Computed values

When LaAgSb2 (space group P4/nmm) is calculated with r²SCAN, the calculated density is 7.57 g/cm³, the cohesive energy E$_{c}$ is 3.82 eV per atom and the density of states at the Fermi level is 0.167 per eV per atom.